Compound & Symmetry & System & Functional & Result & lab value \\
\hline
trigonal ZrNbCN & P3m1, trigonal & in the unit cell of VNbCN & DFT-r2SCAN & density of states within about 0.2 eV of the Fermi level 0.183 states/eV per atom; mean Fermi velocity 5.596 10⁵ m/s; Drude plasma energy (mean over directions) 4.216 eV; Drude plasma energy (in the basal plane) 3.768 eV; Drude plasma energy (along c) 4.995 eV; resistivity times mean free path, ρλ (mean over directions) 17.84 10⁻¹⁶ Ω m² & - \\
tetragonal scandium indium nitride ScInN2 & P-4m2, tetragonal & uniaxial strain ∥ [001]: +1.2% & DFT-PBE & energy relative to the unstrained cell 0.506 meV/atom; uniaxial stress, positive in tension 0.906 GPa & - \\
nickeline (NiAs) & P63/mmc & +1.5% uniaxial strain along [0001] & WC & density of states within about 0.2 eV of the Fermi level 0.530 states/eV per atom; mean Fermi velocity 5.984 10⁵ m/s & - \\
tetragonal Al3PN2 & I-4m2, tetragonal & - & DFT-PBEsol & shear modulus (Hill average) 70.90 GPa; Young's modulus (Hill average) 183.2 GPa; elastic constant C11 271.4 GPa; elastic constant C12 62.99 GPa; elastic constant C13 124.5 GPa; elastic constant C33 164.4 GPa & - \\
tetragonal calcium zinc nitride Ca2ZnN2 & I4/mmm, tetragonal & - & DFT-PBEsol & hole mass (harmonic mean over directions) 0.764 m_e & - \\
WMoN & I-4m2 & - & PET-OMAD-S (machine-learned potential) & volume 11.9 Å³/atom & - \\
tetragonal hafnium zirconium carbide HfZr2C3 & I4/mmm, tetragonal & - & DFT-PBE & calculated band gap 0.00 eV & - \\
cubic AlP & - & under +3.6% shear between [110] and [001] & DFT-PBEsol & longitudinal speed of sound in a polycrystal 7.923 km/s; transverse speed of sound in a polycrystal 4.421 km/s; elastic Debye temperature 536.0 K & unstrained AlP (F-43m): Debye temperature = 687 K (300 K) \\